hydroxylated MgO(111), with 13.1 bridging OH per nm², gain peak (mostly the umbrella of CH3 bonded to Si) in the infrared difference spectrum (after less before, reacting groups only, field normal to the surface, 20 cm-1 line width) of the step O-H* + SiMe3(NMe2) → O-SiMe3* + HNMe2, 0.9 nm² cell; r2SCAN+rVV10 (remark: such values missed their lab check in r2SCAN+rVV10; the product may have lower forms); wave number (harmonic) 1260 1/cm
OH-terminated α-Al₂O₃(0001) with 15.3 bridging OH nm⁻², band of the symmetric C-H stretch of CH3 bonded to C (2 modes per cell) at the reacting site after the step O-H* + Hf(MeCp)2Me(OMe) → O-Hf(MeCp)2(OMe)* + CH4, 1.4 nm² cell; r2SCAN+rVV10 (remark: such values missed their lab check in r2SCAN+rVV10; the product may have lower forms); intensity-weighted mean harmonic frequency 2998 1/cm; 0→1 transition wavenumber (Morse oscillator estimate) 2867 1/cm; harmonic freq. (deuterated, H → D) 2156 1/cm
β-Si₃N₄(0001) with 6.0 NH₂/nm² and 6.0 NH/nm², band of the antisymmetric Si-N stretch of NH bonded to two Si (one mode per cell) at the reacting site after the step N-H* + SiMe2(NMe2)2 → N-SiMe(NMe2)2* + CH4, 1.5 nm² cell; r2SCAN+rVV10 (remark: such values missed their lab check in r2SCAN+rVV10; the product may have lower forms); wave number (harmonic) 943 1/cm
amorphous SiO₂ with a surface OH density of 4.1 nm⁻², band of the bend of OH bonded to Si (mixed with the motion of the slab's own bonds; Si-O stretch of OH bonded to Si; the 2nd highest in wavenumber of 3 such; one mode per cell) at the reacting site after the step O-H* + SiMe3Cl → O-SiMe3* + HCl, 1.5 nm² cell; PBEsol (remark: such values missed their lab check in r2SCAN+rVV10; one small patch, and a learned potential made the glass; the product may have lower forms); wave number (harmonic) 1059 1/cm
4H-silicon carbide (P6₃mc, No. 186), Si on the C site adjacent to C on the Si site, 4H polytype, charge 0, Cs symmetry, local vibrational mode: the 3rd highest of 4, in a phonon gap; RPBE at r2SCAN's lattice (remark: its lab check passed, but had no case like this); wave number within the harmonic approximation 719 1/cm
gaseous GeClBr⁻, doublet, anion of: bromochlorogermylene; ωB97X-D3(BJ); harmonic vibrational frequency of mode 1 of 3 (ascending order) 105 1/cm; harmonic vibrational frequency of mode 2 of 3 (ascending order) 226 1/cm; harmonic vibrational frequency of mode 3 of 3 (ascending order) 312 1/cm
clean Si0.75Ge0.25(001)-2×1, band of the Si-Si stretch of SiH2 bonded to Si (one mode per cell) at the reacting site after the step Si2H6(g) → Si2H5* + H* (at the two atoms of one dimer (bare Si and bare Si)), 2.4 nm² cell; PBEsol (remark: the product may have lower forms); wave number (harmonic) 399 1/cm
gaseous Ru(O)H2⁻, doublet, anion of: dihydridooxoruthenium; ωB97X-D3(BJ); harmonic vibrational frequency of mode 1 of 6 (ascending order) 298 1/cm; harmonic vibrational frequency of mode 2 of 6 (ascending order) 551 1/cm; harmonic vibrational frequency of mode 3 of 6 (ascending order) 681 1/cm; harmonic vibrational frequency of mode 4 of 6 (ascending order) 976 1/cm; harmonic vibrational frequency of mode 5 of 6 (ascending order) 1836 1/cm; harmonic vibrational frequency of mode 6 of 6 (ascending order) 1861 1/cm
silicon (111) surface terminated with one CH₃ group per outermost atom, band of the Si-C stretch of CH3 bonded to Si (mixed with the motion of the slab's own bonds; 9 modes per cell), 1.2 nm² cell; PBEsol; intensity-weighted mean harmonic frequency 671 1/cm
uncovered (0001) face of ruthenium, band of the Mo-Cl stretch of Cl bonded to Mo and Ru (mixed with the Ru-Cl stretch of Cl bonded to Mo and Ru; one mode per cell) at the reacting site after the step MoO2Cl2 → MoOCl2* + O*, 1.0 nm² cell; r2SCAN+rVV10 (remark: such values missed their lab check in r2SCAN+rVV10; the product may have lower forms); wave number (harmonic) 313 1/cm
gaseous ScFCl2, name: dichlorofluoroscandium; ωB97X-D3(BJ); harmonic vibrational frequency of mode 1 of 6 (ascending order) 84 1/cm; harmonic vibrational frequency of mode 2 of 6 (ascending order) 98 1/cm; harmonic vibrational frequency of mode 3 of 6 (ascending order) 137 1/cm; harmonic vibrational frequency of mode 4 of 6 (ascending order) 389 1/cm; harmonic vibrational frequency of mode 5 of 6 (ascending order) 494 1/cm; harmonic vibrational frequency of mode 6 of 6 (ascending order) 718 1/cm
hexagonal La2O3 (P-3m1), Ge on La's site next to N on O's site, charge +2, at a 4-fold site of O, C1 symmetry, local vibrational mode: the highest of 3 found about its light atoms, an asymmetric O-N-Ge stretch; RPBE at r2SCAN's lattice (remark: its lab check passed, but had no case like this; further local modes may be missing); wave number within the harmonic approximation 769 1/cm
wurtzite GaN (P63mc), B on Ga's site next to F on N's site, charge 0, C3v symmetry, local vibrational mode: the 3rd highest of 5; HSE06 at r2SCAN's lattice (remark: may lie within the host's longitudinal optical band); wave number within the harmonic approximation 787 1/cm
gaseous HNSi⁻, doublet, anion of: iminosilylene; ωB97X-D3(BJ) (remark: more diffuse functions might bind the anion more; the ion is at best metastable); harmonic vibrational frequency of mode 1 of 3 (ascending order) 592 1/cm; harmonic vibrational frequency of mode 2 of 3 (ascending order) 1015 1/cm; harmonic vibrational frequency of mode 3 of 3 (ascending order) 3540 1/cm
gaseous PtOCl2, name: dichlorooxoplatinum; ωB97X-D3(BJ) (remark: a ground state's spin is unsure); harmonic vibrational frequency of mode 1 of 6 (ascending order) 78 1/cm; harmonic vibrational frequency of mode 2 of 6 (ascending order) 106 1/cm; harmonic vibrational frequency of mode 3 of 6 (ascending order) 130 1/cm; harmonic vibrational frequency of mode 4 of 6 (ascending order) 388 1/cm; harmonic vibrational frequency of mode 5 of 6 (ascending order) 401 1/cm; harmonic vibrational frequency of mode 6 of 6 (ascending order) 922 1/cm
InGaZnO4 (P2/m), interstitial O next to interstitial O, Ga and Zn ordered in rows, charge -2, C1 symmetry, local vibrational mode: the 2nd highest of 2; r2SCAN (remark: its lab check passed, but had no case like this; the structure may be metastable in r2SCAN; may depend on the cell's size and k-points); wave number within the harmonic approximation 830 1/cm; vibrational frequency in the harmonic approximation with both oxygen atoms of the defect as oxygen-18 rather than oxygen-16 797 1/cm
gaseous GeF2Br⁺, singlet, cation of: bromodifluorogermyl radical; ωB97X-D3(BJ); harmonic vibrational frequency of mode 1 of 6 (ascending order) 144 1/cm; harmonic vibrational frequency of mode 2 of 6 (ascending order) 184 1/cm; harmonic vibrational frequency of mode 3 of 6 (ascending order) 223 1/cm; harmonic vibrational frequency of mode 4 of 6 (ascending order) 386 1/cm; harmonic vibrational frequency of mode 5 of 6 (ascending order) 825 1/cm; harmonic vibrational frequency of mode 6 of 6 (ascending order) 863 1/cm
HfO₂(-111) (monoclinic, hydroxylated, terminal OH 2.3/nm², bridging OH 2.3/nm²), band of the bend of OH bonded to two Hf (the 2nd highest in wavenumber of 5 such; one mode per cell) at the reacting site after the step O-H* + HfBr4 → O-HfBr3* + HBr, 1.3 nm² cell; PBEsol (remark: such values missed their lab check in r2SCAN+rVV10; the product may have lower forms); wave number (harmonic) 1031 1/cm
bixbyite indium(III) oxide (Ia-3, No. 206), Si on the In site adjacent to N on the O site, charge +3, C1 symmetry, local vibrational mode: the 2nd highest of 6, shared by the defect's N and Si; PBEsol at r2SCAN's lattice (remark: its lab check passed, but had no case like this); wave number within the harmonic approximation 763 1/cm
hydroxylated monoclinic ZrO2(-111), with 4.5 bridging OH per nm², band of the O-H stretch of OH bonded to two Zr (one mode per cell) at the reacting site before the step O-H* + SiMe3(NMe2) → O-SiMe3* + HNMe2, 1.3 nm² cell; r2SCAN+rVV10 (remark: such values missed their lab check in r2SCAN+rVV10); wave number (harmonic) 3777 1/cm; 0→1 transition wavenumber (Morse oscillator estimate) 3590 1/cm; harmonic freq. (deuterated, H → D) 2748 1/cm
Ge(100)-(2×1), with one H on each dimer atom, band of the antisymmetric C-H stretch of CH3 bonded to N (the higher in wavenumber of 2 such; 3 modes per cell) at the reacting site after the step Ge-H* + Hf(NMe2)4 → Ge-Hf(NMe2)3* + HNMe2, 1.3 nm² cell; rev-vdW-DF2 (remark: the product may have lower forms); intensity-weighted mean harmonic frequency 3003 1/cm
AlN(0001) with NH₃ on one quarter of the topmost Al atoms and NH₂ on all the others, band of the torsion of NH2 bonded to Al (mixed with the wag of NH2 bonded to Al; the higher in wavenumber of 2 such; one mode per cell), 1.0 nm² cell; PBEsol (remark: the slab has an unscreened polarization field); wave number (harmonic) 609 1/cm
hydroxylated β-Ga₂O₃(010) slab carrying 5.8 bridging and 5.8 terminal OH groups per square nanometer, band of the bend of OH bonded to two Ga (mixed with the bend of OH bonded to Ga; the 4th highest in wavenumber of 6 such; 2 modes per cell), 1.4 nm² cell; PBEsol (remark: such values missed their lab check in r2SCAN+rVV10); intensity-weighted mean harmonic frequency 1163 1/cm
anatase (titanium dioxide), H in an interstitial position adjacent to N on the O site, charge 0, Cs symmetry, local vibrational mode: the 2nd highest of 2, a bend or wag of H across its bond to N; PBEsol at r2SCAN's lattice (remark: may lie within the host's longitudinal optical band); wave number within the harmonic approximation 859 1/cm